Computed values

half-Heusler ZrNiSn [F-43m], temperature: 900 by r2SCAN+rVV10 => κL along the highest-κ direction at 900 K (r2SCAN, BTE) 5.99 W/m-K, directionally averaged lattice thermal conductivity κl at 900 K for a monoisotopic composition (Peierls–Boltzmann equation, r2SCAN) 6.15 W/m-K, four-phonon contribution to the total scattering rate of heat-carrying phonons at 900 K (BTE, r2SCAN) 11.8 %, κ-weighted median phonon MFP (r2SCAN, BTE, 900 K) 14.8 nm, a-axis lattice thermal conductivity at 900 K (r2SCAN, phonon BTE) 5.99 W/m-K, b-axis lattice thermal conductivity at 900 K from the Boltzmann transport equation with r2SCAN 5.99 W/m-K